Compound, Symmetry, System, Functional, Remark, Result
cubic HfAuIn, F-43m, -, PBEsol, doubtful: two programs disagree under PBEsol, directionally averaged hole effective mass (harmonic mean) 0.723 m₀
B1 yttrium nitride, -, +1.5% axial strain in the [001] direction, PBEsol, -, min. optical phonon freq. at Γ (imag. as negative) 109.6 1/cm